Computed values

Compound  Symmetry  Case  Functional  Remark  Result
InGaZnO₄ in the amorphous phase  -  O vacancy (charge +1; the missing O was bonded to 1 Ga and 3 Zn; nearest metals Ga at 1.6 Å, Zn at 2.0 Å, Zn at 2.7 Å, Zn at 2.8 Å and Ga at 3.6 Å)  LAK on r2SCAN geometries  not checked against measurements; a learned potential made the glass; this form is never the stable one in HSE06  square root of the second central moment of the full EPR spectrum due to In, Ga and H hyperfine interactions 82.3 mT; rms EPR linewidth ΔB_rms (whole pattern, In, Ga and H hyperfine structure, top-contributing nucleus left out) 2.9 mT; participation ratio P of the spin distribution (~170-atom cell, whole cell = 1) 0.036
bare Mo(110) surface  -  inhibitor layer of bis(dimethylamino)dimethylsilane (bound by SiMe2(NMe2)2 → SiC6H17N2* + ½ H2), 1.54 nm² cell  rev-vdW-DF2//r2SCAN+rVV10  r2SCAN+rVV10 missed its lab check on layers' densities and losses; its electronic state is in doubt; the full layer is bonded otherwise than a lone molecule  coverage-dependent reaction energy per added molecule (2 to 2.6 molecules per nm²) 0.91 eV
H-capped Si(111) (every first-layer Si bearing a single H)  -  ordered monolayer of the alkene C14H12 (Si-H* + R-CH=CH2 → Si-CH2CH2R*, R = biphenyl-4-yl), 3.13 molecules per nm², 2 per cell  BEEF-vdW on rev-vdW-DF2 geometries  not checked against measurements  average reaction energy per adsorbate (uncoated surface and gas as reference, negative = favourable) -1.60 eV
monoclinic HfO2(001) between TaN(001) electrodes  -  Ta atom (bonded to 1 O at 2.21 Å, 5 N at 2.22 to 2.32 Å and 1 Ta at 2.78 Å; in the electrode's outer plane) in a stack  LAK ΔSCF on r2SCAN geometries  atoms' shifts narrowly missed their lab check; one small model of the interface; the stack has a lower, rebuilt form  shift in Ta 4f core-electron binding energy (CEBE) on going from TaF₅ gas (vacuum-level zero) to the solid (Fermi-level zero) -11.66 eV; Ta 4f core-level shift relative to the mean binding energy inside the electrode 0.21 eV
amorphous HfO₂ with 6.7×10¹⁴ OH/cm²  -  reaction O-H* + Hf(NEtMe)4 → O-Hf(NEtMe)3* + HNEtMe (Hf(NEtMe)4 = tetrakis(ethylmethylamido)hafnium) at a full inhibitor layer of aniline (bound by aniline + OH* → C6H6N* + H2O; 4.2 per nm²), 1.19 nm² cell  optB88-vdW//r2SCAN+rVV10  not checked against measurements; a surface atom is drawn up, over an unknown barrier; an unconfirmed saddle; crowded by its periodic images; one patch of a glass that a learned potential made  activation barrier from the adsorbed state 2.10 eV
a single Ru adatom on two layers of pseudomorphic Cu on Ir(111)  -  -  r2SCAN+rVV10  the added element's arrangement is assumed  distance to the closest Cu atom at the transition state for the easiest surface hop 2.38 Å; perpendicular height at the transition state for the most favourable hop, referenced to the clean surface's highest atom 1.62 Å; Bader charge at the transition state for the most favourable hop 0.01 e; magnitude of the adatom's Hirshfeld spin moment at the transition state of the lowest-barrier hop 2.48 μ_B
Al₂O₃ glass  -  reaction Al-O + H2O → Al-OH + H-O of one molecule with one Al-O bond, at one 1.72 Å bond picked for a low transition state, with the attacked Al bonded to 4 O, and the leaving O to 3 Al at angles of 127° and 148° to the bond  r2SCAN+rVV10  a learned potential made the glass  calculated Γ-point band gap of the cell before the molecule is introduced 4.31 eV; calculated supercell band gap at Γ with the unreacted molecule nearby 4.47 eV
isolated neutral Ga–Ba diatomic system  -  lowest electronic state found, relative to the separate atoms  scalar-relativistic CCSD(T)  not checked against measurements  interaction energy at a separation of 1.5 Å 28.98 eV; interaction energy at a separation of 1.6 Å 20.31 eV; interaction energy at a separation of 1.8 Å 10.06 eV; interaction energy at a separation of 2 Å 4.970 eV; interaction energy at a separation of 2.2 Å 2.403 eV; interaction energy at a separation of 2.4 Å 0.903 eV
H-precovered AlN(0001), reaction site excepted  -  reaction Ga(CH3)3(g) + NH2* → NH(Ga(CH3)2)* + CH4(g) (exchange with a surface group; the two bonds swap partners) at a surface Al atom, H on three top atoms in four, a neighbouring Al bears H, 1.00 nm² cell  ωB97M-V//r2SCAN+rVV10  not checked against measurements; the surface rearranged as it relaxed  pre-reaction adsorption energy, negative when bound -0.56 eV; ΔE_rxn from the separated reactants to the separated products -1.28 eV; ΔE_rxn from the separated reactants to the adsorbed products, prior to desorption -1.84 eV; energy of desorption of the gaseous product 0.57 eV
amorphous In-Ga-Zn oxide (In:Ga:Zn = 2:2:1)  -  Zn atom (bonded to 4 O; to 5 O without the defect; 2.71 Å from the defect) at interstitial H (charge -1; as a hydroxyl; nearest metals Ga at 2.4 Å, In at 2.4 Å, Zn at 2.5 Å, Zn at 2.7 Å and In at 3.1 Å)  HSE06 on r2SCAN geometries  such values missed their lab check; a learned potential made the glass; metals trap two of the electrons, and in HSE06 such forms are almost never as stable as charge +1; includes a lasting rearrangement of the glass  ⁶⁷Zn C_Q 17.4 MHz
isolated neutral Ta–Au diatomic system  -  lowest electronic state found, head-on collision, by centre-of-mass energy  scalar-relativistic r2SCAN  not checked against measurements; lacks spin-orbit coupling, which matters here  distance of closest approach at 1 eV 1.934 Å; distance of closest approach at 3 eV 1.857 Å; distance of closest approach at 10 eV 1.696 Å; distance of closest approach at 30 eV 1.488 Å; distance of closest approach at 100 eV 1.234 Å; distance of closest approach at 300 eV 1.003 Å
fourth transition state in the aqueous cleavage of the Al-O bond of Al(OH)2(H2O)-OSi(OH)3 (a cluster model of a silicate of Al) by H2O2 (keeping its O-O bond)  -  3 further explicit waters, etchant at 1 mol/L, a path on which the metal first binds the new group; at this point: Al-O breaks  B3LYP-D4/C-PCM  -  Al–O distance to the leaving group 2.600 Å; absolute value of the imaginary frequency 81 cm^-1
metal-insulator-metal stack of monoclinic (010) HfO₂ with (001) TiN electrodes and an additional oxygen dose of 3.7 × 10¹⁴ atoms/cm²  -  Ti atom (bonded to 2 O at 1.88 to 2.03 Å and 5 N at 2.11 to 2.56 Å; bonded to the added O; 0.4 Å outside the electrode's outer plane) at interstitial O (1.7 Å into the monoclinic HfO2(010) from the electrode's outer plane) in a stack  LAK ΔSCF on r2SCAN geometries  atoms' shifts narrowly missed their lab check; one small model of the interface; includes a wider rearrangement of the stack  Ti 2p core-level shift (CLS) referenced to the same atom in the defect-free cell 0.35 eV
CuAu-ordered GaAlAs2  P-4m2  W on Al's site, an ordered alloy, with the pure elements as reservoirs  DFT-HSE06  a hybrid suits this metal reservoir poorly; not checked against measurements  defect formation energy E^f for a mid-gap Fermi level 3.95 eV; favored charge state for the Fermi level at the gap center 1 e; E_f(q = +1, E_F = E_VBM) 3.03 eV; E_f(q = 0, E_F = E_VBM) 4.12 eV; E_f(q = -1, E_F = E_VBM) 5.81 eV
dissociation of adsorbed WOF₃ into WOF₂* and F* on Si-terminated t-WSi₂(112) (tetragonal)  -  -  RPBE//rev-vdW-DF2  no saddle, as the path falls straight to the products; the top lies below the separated reactants or products  proposed-path barrier height above the adsorbed initial state -0.11 eV
CH₂CHCCH₂O on Ru(10-11)  -  -  RPBE//rev-vdW-DF2  the same calculation in rev-vdW-DF2 missed its lab check  energy of formation from CH₄(g), H₂O(g) and H₂(g) 4.39 eV
hydroxylated monoclinic ZrO2(-111), with 4.5 bridging OH per nm²  -  C atom (in C6H4N3; bonded to H and 2 C; one of 4 alike) of reacted benzotriazole (split into C6H4N3 (on Zr) and H (on O)), coverage 0.75 per nm²  HSE06 ΔSCF on r2SCAN+rVV10 geometries  not checked against measurements; other products may be lower  core-level C 1s binding-energy shift (relative to C bonded to H and 2 C in gaseous benzotriazole, 1.38 and 1.41 Å from its heavy neighbours) -0.82 eV
single Cu atom on free-standing monolayer 1H-WSe₂ with a single W vacancy  -  where it lands from above, in a periodic sheet of 80 atoms  HSE06+rVV10 on r2SCAN+rVV10 geometries  -  highest occupied eigenvalue aligned to the electrostatic vacuum potential on the atom's side -5.28 eV; energy of the lowest unoccupied state referenced to the atom-side vacuum level -4.58 eV
methylated a-SiO₂ (SiOCH model) with 2.8 Si-CH₃ and 1.4 OH per nm²  -  (1,3-cyclohexadiene)(p-cymene)ruthenium adsorbed, 1.45 nm² cell, gas at 10 Pa  transition-state theory on rev-vdW-DF2//r2SCAN+rVV10  not checked against measurements; one patch of a glass that a learned potential made; the slab may have a lower form  log10 of the equilibrium fractional coverage of the molecular (non-dissociated) precursor state at 250 °C, ignoring its reactions -8.5
TiZrPb₂O₆  R3m, rhombohedral  yttrium on the lead site (Y(Pb)), on the 3a site with 9 O neighbours at a mean 2.77 Å, in the growth that favours it most, with chemical potentials relative to the elements of -6.21 eV for Y and 0 eV for Pb  r2SCAN with HSE06 band edges  not checked against measurements  E_f(q = +1, E_F = E_VBM) -1.30 eV; defect formation energy E^f for a mid-gap Fermi level 0.64 eV
first transition state (TS1) along the pathway by which HCl breaks the Y–O bond of Y(OH)₂(H₂O)-OY(OH)₂(H₂O) (a cluster representing Y₂O₃) in water  -  3 further explicit waters, etchant at 1 mol/L, its parts already together, a path on which the metal first binds the new group; at this point: Y-Cl forms  ωB97M-V/SMD//B3LYP-D4  -  Wiberg bond index of the Y–O bond to the leaving group 0.42; intrinsic atomic orbital (IAO) charge on the Y center 1.34 e; intrinsic atomic orbital (IAO) charge of the departing oxygen -0.85 e; Wiberg index of the developing Y···Cl bond 0.19
gas-phase reaction SiBr3N(CH3)2 → CH3NCH2 + SiHBr3  -  -  r2SCAN-D4//PBE0-D3(BJ)  not checked against measurements  reaction enthalpy at 298 K 165.9 kJ mol⁻¹
amorphous Si₃N₄ with 4.3×10¹⁴ cm⁻² NH₂ and 4.3×10¹⁴ cm⁻² NH  -  reaction N-H* + Ru(EtCp)(NC4H4) → N-Ru(EtCp)* + pyrrole (Ru(EtCp)(NC4H4) = (ethylcyclopentadienyl)(pyrrolyl)ruthenium), 1.16 nm² cell  r2SCAN+rVV10  this method missed its lab check on barriers; its edge-sharing tetrahedra may be unusually reactive; one patch of a glass that a learned potential made; the slab has a lower form  activation barrier from the adsorbed state 1.22 eV; E_TS relative to the separated reactants 0.28 eV
TaLiO₃  R3c, rhombohedral  LiNbO3-type structure, in shear on (0001) along [1-100], other stresses relaxed  DFT-r2SCAN  -  volumetric strain at a shear strain of 1.4% 0.0 %; volumetric strain at a shear strain of 3.5% 0.1 %; volumetric strain at a shear strain of 7% 0.5 %; volumetric strain at a shear strain of 10.5% 1.4 %; volumetric strain at a shear strain of 12.2% 2.0 %; volumetric strain at a shear strain of 14% 2.8 %
fluorinated wurtzite ZnO(10-10), with 11.9 F per nm²  -  reaction Zn* + THF(g) → Zn(THF)* at a top Zn atom (originally bonded to 4 F and 1 O), 1.34 nm² cell  HSE06-D3(BJ)//r2SCAN+rVV10  not checked against measurements; the surface is metastable, as it has a lower form  reaction energy of the ligand's uptake -0.94 eV
rutile TiO2 with 2 Mg for Ti and 2 O vacancies in 8 formula units  -  lowest arrangement found, stress-free, space group P1  HSE06 on r2SCAN+rVV10 geometries  not checked against measurements; the rutile cell is probably only metastable  calculated electronic band gap 4.22 eV
gaseous Mg(NMe2)2  -  -  PBE0-D3(BJ)  -  d_Mg-N (central atom-ligand bond) 1.894 Å; IAO partial charge of the central Mg atom 1.62 e; QTAIM atomic charge q(Mg) at the central atom 1.68 e
Hf₀.₅Zr₀.₅O₂ (polar orthorhombic Pca2₁) doped with Sc on 6.25% of the cation sublattice and charge-balanced by vacancies on 1.56% of O sites  -  (001) film at +2% biaxial strain, one quasi-random Hf15Zr15Sc2O63 cell, single domain, axis 1 the long one and 3 along the polarization as counted from fluorite  DFT-PBEsol  not checked against measurements  second-order elastic constant C44 76 GPa; second-order elastic constant C55 65 GPa; second-order elastic constant C66 95 GPa
first intermediate in the aqueous oxidation of the Ge-S bond of GeH2(OH)-SGeH3 (a cluster model of GeS2) by H2O2  -  3 further explicit waters, etchant at 1 mol/L, multistep oxidation; at this point: with the bond whole after the oxidant has split  ωB97M-V/SMD//B3LYP-D4  -  Wiberg bond index of the Ge–S bond to the leaving group 0.66; intrinsic atomic orbital (IAO) charge on the Ge center 0.92 e; intrinsic atomic orbital (IAO) charge of the departing sulfur 0.37 e
t-phase (P42/nmc) ZrO₂ with Al and Y dopants on 3.12% and 3.12% of the cation sites and compensating vacancies on 1.56% of the O sublattice  -  stress-free, one quasi-random Zr30AlYO63 cell  r2SCAN+rVV10  this method missed its lab check  E − E_Pca2_1 -8.0 meV per formula unit
O-deficient site (V_O) with added N close to the a-Al₂O₃/a-InGaZnO₄ interface  -  1.4 Å into the amorphous Al2O3 from interface 2  DFT-HSE06  one site in one model; a metastable level; the glass itself may hold the carrier; includes a wider rearrangement of the stack; this method missed its lab check  E_t − E_v (+3/+2), a-InGaZnO₄ 1.91 eV
Co(CO)₂(OH₂) + NO dissociation channel of the isolated Co(CO)₂(NO)(OH₂) molecule  -  -  PBE0-D3(BJ)//ωB97X-D3(BJ)  not checked against measurements  bond cleavage energy at 0 K 1.91 eV